Relaxed structures from a DFT study of these cases:
- RuO4 adsorbed on Si0.5Ge0.5(100)-(2×1), with one H on each dimer atom
- the reaction Si-H* + RuO4 → Si-(RuO4·H)* on Si0.5Ge0.5(100)-(2×1), with one H on each dimer atom
- the reaction Ge-H* + RuO4 → Ge-(RuO4·H)* on Si0.5Ge0.5(100)-(2×1), with one H on each dimer atom

They can include metastable forms and reference structures, such as a clean host or a free molecule. Learned potentials proposed many of the starting structures, and made any amorphous part.

A slab (Ge28H24O4RuSi28), relaxed in r2SCAN+rVV10 with the first 32 atoms held:
85
Lattice="11.0667 0 0 0 11.0667 0 0 0 27.5" pbc="T T F"
H 3.598 0.842 6.015
H 9.121 0.841 6.006
H 4.704 1.916 6.021
H 10.257 1.954 6.036
H 0.807 3.582 6.037
H 6.372 3.599 6.017
H 1.93 4.685 6.029
H 7.483 4.721 6.046
H 9.133 6.326 6.044
H 3.584 6.371 6
H 4.724 7.488 6.036
H 10.237 7.505 6.044
H 0.831 9.102 6.049
H 6.342 9.119 6.042
H 1.928 10.234 6.017
H 7.467 10.225 6.018
Ge 2.767 0 6.959
Ge 8.3 0 6.959
Si 0 2.767 6.959
Ge 5.533 2.767 6.959
Ge 2.767 5.533 6.959
Si 8.3 5.533 6.959
Si 0 8.3 6.959
Si 5.533 8.3 6.959
Si 1.383 1.383 8.343
Ge 6.917 1.383 8.343
Si 4.15 4.15 8.343
Ge 9.683 4.15 8.343
Si 1.383 6.917 8.343
Si 6.917 6.917 8.343
Ge 4.15 9.683 8.343
Ge 9.683 9.683 8.343
Si 5.526 0.006 9.704
Si 2.733 2.788 9.709
Si 0.075 5.501 9.689
Ge 5.525 5.541 9.717
Ge 2.751 8.277 9.748
Si 8.255 8.305 9.667
Ge 0.008 0.042 9.767
Ge 8.329 2.738 9.789
Ge 9.687 6.901 10.925
Si 6.911 4.161 11.048
Ge 4.103 1.343 11.066
Si 1.398 9.693 11.076
Ge 6.904 9.704 11.104
Si 9.723 1.4 11.229
Si 1.386 4.146 11.162
Ge 4.171 6.932 11.233
Si 8.33 5.52 12.279
Ge 11.012 8.329 12.336
Ge 5.52 2.802 12.399
Si 2.771 10.955 12.474
Ge 8.306 0.001 12.603
Si 0.045 2.764 12.588
Si 5.549 8.38 12.588
Ge 2.737 5.535 12.669
Si 7.178 7.035 13.624
Si 1.445 1.267 13.837
Ge 9.598 4.219 13.838
Ge 6.846 1.461 13.923
Ge 1.171 6.964 13.91
Si 9.721 9.611 13.871
Ge 4.151 4.035 14.004
Si 4.226 9.769 14
H 6.307 5.881 14.216
Si 10.481 5.994 15.127
Si 0.325 10.703 15.087
Si 5.068 0.522 15.168
Ge 3.229 2.128 15.192
Ge 7.822 3.262 15.206
Ge 8.833 7.774 15.153
O 3.453 8.944 15.231
Si 5.929 4.807 15.407
Ge 1.66 8.718 15.497
O 5.877 8.259 15.661
Ru 4.633 7.166 16.13
O 3.079 6.477 16.194
H 10.894 0.132 16.404
H 10.872 5.606 16.511
H 8.334 8.136 16.547
H 5.441 0.139 16.556
H 2.795 2.504 16.613
H 8.331 2.854 16.595
O 5.76 5.618 16.771
H 1.524 8.351 16.976

A slab (Ge28H24O4RuSi28), relaxed in r2SCAN+rVV10 with the first 32 atoms held:
85
Lattice="11.0667 0 0 0 11.0667 0 0 0 27.5" pbc="T T F"
H 3.598 0.842 6.015
H 9.121 0.841 6.006
H 4.704 1.916 6.021
H 10.257 1.954 6.036
H 0.807 3.582 6.037
H 6.372 3.599 6.017
H 1.93 4.685 6.029
H 7.483 4.721 6.046
H 9.133 6.326 6.044
H 3.584 6.371 6
H 4.724 7.488 6.036
H 10.237 7.505 6.044
H 0.831 9.102 6.049
H 6.342 9.119 6.042
H 1.928 10.234 6.017
H 7.467 10.225 6.018
Ge 2.767 0 6.959
Ge 8.3 0 6.959
Si 0 2.767 6.959
Ge 5.533 2.767 6.959
Ge 2.767 5.533 6.959
Si 8.3 5.533 6.959
Si 0 8.3 6.959
Si 5.533 8.3 6.959
Si 1.383 1.383 8.343
Ge 6.917 1.383 8.343
Si 4.15 4.15 8.343
Ge 9.683 4.15 8.343
Si 1.383 6.917 8.343
Si 6.917 6.917 8.343
Ge 4.15 9.683 8.343
Ge 9.683 9.683 8.343
Si 2.721 2.816 9.67
Si 0.042 5.517 9.712
Ge 5.55 5.532 9.724
Ge 2.753 8.283 9.73
Si 8.257 8.285 9.696
Si 5.542 11.054 9.703
Ge 11.053 0.051 9.757
Ge 8.335 2.741 9.797
Ge 4.121 1.398 10.975
Ge 9.654 6.888 11.031
Si 1.39 9.702 11.037
Si 1.368 4.135 11.136
Si 6.932 4.156 11.087
Ge 6.904 9.672 11.146
Si 9.709 1.388 11.248
Ge 4.161 6.915 11.2
Si 2.7 0.059 12.323
Ge 5.592 2.714 12.37
Si 8.334 5.45 12.428
Ge 0.033 8.296 12.363
Si 0.018 2.79 12.585
Ge 2.777 5.473 12.601
Si 5.34 8.505 12.56
Ge 8.334 11.013 12.644
Si 1.427 1.336 13.803
Si 3.962 9.887 13.84
Ge 4.254 4.013 13.884
Ge 1.372 6.971 13.91
O 6.154 7.754 13.869
Si 9.875 9.633 13.889
Ge 6.87 1.396 13.962
Ge 9.628 4.147 13.978
Si 7.49 6.749 14.165
Si 4.964 0.513 15.101
Ge 3.218 2.198 15.102
Ge 2.222 8.901 15.138
Si 0.519 10.66 15.062
Si 10.724 5.953 15.177
Ge 7.717 3.239 15.289
Ge 9.213 7.843 15.29
O 6.757 6.036 15.512
Si 5.501 4.879 15.701
O 4.411 6.193 15.897
Ru 5.519 7.73 15.921
H 0.122 11.062 16.443
H 5.265 0.135 16.506
H 2.804 2.598 16.525
H 0.091 5.541 16.542
H 8.372 2.612 16.55
H 2.618 8.586 16.583
H 8.699 8.192 16.692
H 5.448 4.178 17.008
O 5.494 8.882 17.087

A slab (Ge28H24Si28), relaxed in r2SCAN+rVV10 with the first 32 atoms held:
80
Lattice="11.0667 0 0 0 11.0667 0 0 0 27.5" pbc="T T F"
H 3.598 0.842 6.015
H 9.121 0.841 6.006
H 4.704 1.916 6.021
H 10.257 1.954 6.036
H 0.807 3.582 6.037
H 6.372 3.599 6.017
H 1.93 4.685 6.029
H 7.483 4.721 6.046
H 9.133 6.326 6.044
H 3.584 6.371 6
H 4.724 7.488 6.036
H 10.237 7.505 6.044
H 0.831 9.102 6.049
H 6.342 9.119 6.042
H 1.928 10.234 6.017
H 7.467 10.225 6.018
Ge 2.767 0 6.959
Ge 8.3 0 6.959
Si 0 2.767 6.959
Ge 5.533 2.767 6.959
Ge 2.767 5.533 6.959
Si 8.3 5.533 6.959
Si 0 8.3 6.959
Si 5.533 8.3 6.959
Si 1.383 1.383 8.343
Ge 6.917 1.383 8.343
Si 4.15 4.15 8.343
Ge 9.683 4.15 8.343
Si 1.383 6.917 8.343
Si 6.917 6.917 8.343
Ge 4.15 9.683 8.343
Ge 9.683 9.683 8.343
Si 2.731 2.803 9.674
Si 0.046 5.515 9.706
Ge 5.529 5.538 9.722
Ge 2.753 8.279 9.741
Si 8.262 8.295 9.69
Si 5.548 11.05 9.717
Ge 11.065 0.044 9.758
Ge 8.333 2.74 9.782
Ge 4.127 1.392 11
Ge 9.654 6.889 11.005
Si 1.377 4.133 11.124
Si 6.935 4.163 11.052
Si 1.395 9.703 11.055
Si 9.714 1.401 11.223
Ge 4.158 6.924 11.226
Ge 6.899 9.655 11.16
Ge 5.537 2.81 12.38
Si 8.242 5.54 12.379
Ge 11.05 8.325 12.359
Si 2.768 11.059 12.355
Si 0.055 2.76 12.559
Ge 2.735 5.483 12.617
Si 5.542 8.301 12.647
Ge 8.349 11.038 12.611
Si 1.468 1.295 13.823
Ge 9.676 4.267 13.823
Si 4.077 9.776 13.836
Ge 6.797 1.39 13.899
Si 6.927 6.793 13.88
Ge 1.287 6.988 13.919
Si 9.777 9.601 13.913
Ge 4.283 4.146 13.979
Si 4.962 0.466 15.119
Ge 3.262 2.227 15.13
Ge 8.029 3.064 15.143
Si 10.519 6.079 15.139
Ge 8.761 7.781 15.106
Ge 2.261 8.877 15.121
Si 0.506 10.597 15.066
Si 5.714 5.449 15.456
H 6.898 4.251 15.655
H 5.342 0.058 16.503
H 10.856 5.655 16.529
H 8.374 8.156 16.545
H 0.16 11.008 16.459
H 2.827 2.527 16.574
H 8.461 2.697 16.575
H 2.659 8.536 16.566

A slab (Ge28H24O4RuSi28), relaxed in r2SCAN+rVV10 with the first 32 atoms held:
85
Lattice="11.0667 0 0 0 11.0667 0 0 0 27.5" pbc="T T F"
H 3.598 0.842 6.015
H 9.121 0.841 6.006
H 4.704 1.916 6.021
H 10.257 1.954 6.036
H 0.807 3.582 6.037
H 6.372 3.599 6.017
H 1.93 4.685 6.029
H 7.483 4.721 6.046
H 9.133 6.326 6.044
H 3.584 6.371 6
H 4.724 7.488 6.036
H 10.237 7.505 6.044
H 0.831 9.102 6.049
H 6.342 9.119 6.042
H 1.928 10.234 6.017
H 7.467 10.225 6.018
Ge 2.767 0 6.959
Ge 8.3 0 6.959
Si 0 2.767 6.959
Ge 5.533 2.767 6.959
Ge 2.767 5.533 6.959
Si 8.3 5.533 6.959
Si 0 8.3 6.959
Si 5.533 8.3 6.959
Si 1.383 1.383 8.343
Ge 6.917 1.383 8.343
Si 4.15 4.15 8.343
Ge 9.683 4.15 8.343
Si 1.383 6.917 8.343
Si 6.917 6.917 8.343
Ge 4.15 9.683 8.343
Ge 9.683 9.683 8.343
Si 2.74 2.802 9.676
Si 0.038 5.518 9.702
Ge 5.528 5.539 9.722
Ge 2.751 8.281 9.743
Si 8.264 8.286 9.689
Si 5.542 11.062 9.712
Ge 11.065 0.045 9.76
Ge 8.337 2.736 9.787
Ge 4.14 1.404 11.022
Ge 9.651 6.88 11.022
Si 1.371 4.133 11.102
Si 6.934 4.164 11.051
Si 1.395 9.704 11.06
Ge 6.9 9.665 11.127
Si 9.717 1.394 11.232
Ge 4.157 6.922 11.226
Ge 5.583 2.801 12.413
Si 8.256 5.5 12.401
Ge 11.053 8.321 12.369
Si 2.771 11.063 12.363
Si 0.063 2.777 12.55
Ge 2.705 5.49 12.601
Si 5.534 8.339 12.615
Ge 8.326 11.025 12.6
Si 1.457 1.3 13.814
Si 6.995 6.887 13.824
Si 4.07 9.779 13.85
Ge 6.853 1.387 13.93
Ge 4.195 4.068 13.946
Ge 9.671 4.211 13.852
Ge 1.285 6.993 13.942
Si 9.769 9.608 13.9
Si 4.996 0.452 15.122
Si 5.441 5.712 15.137
Si 10.524 6.046 15.143
Ge 8.804 7.789 15.137
Ge 2.238 8.903 15.133
Si 0.485 10.614 15.053
Ge 3.252 2.17 15.163
Ge 8.292 2.801 15.273
O 4.33 6.856 15.706
H 9.201 1.931 16.15
H 7.46 3.69 16.206
H 0.134 11.03 16.443
H 5.348 0.039 16.512
H 10.858 5.651 16.541
H 2.827 2.526 16.594
H 8.366 8.16 16.559
H 2.572 8.635 16.609
O 5.877 5.369 16.733
Ru 4.687 6.613 17.554
O 5.524 7.935 18.149
O 3.41 5.814 18.282
